Compound; Space group; System; Theory; DOS within ~0.4 eV of E_F [states/eV per atom]
Ca2NbNi3As4; C222, #21; -; r2SCAN+SOC; 0.468
WAl5; P6_322, #182; La_W, x_La = 25%; PBEsol; 0.323